{"compound": "Ca3Pb2Bi2O12", "space_group": "P1", "method": "r2SCAN+rVV10", "magnetization M [μB/atom]": 0.00}
{"compound": "KHF2", "space_group": "Pnnm", "method": "r2SCAN+rVV10", "magnetization M [μB/atom]": 0.00}
{"compound": "Pd7InPo2", "space_group": "P4mm", "method": "r2SCAN meta-GGA", "magnetization M [μB/atom]": 0.00}
{"compound": "SrSn3S4", "space_group": "R3m", "method": "r2SCAN+rVV10", "magnetization M [μB/atom]": 0.00}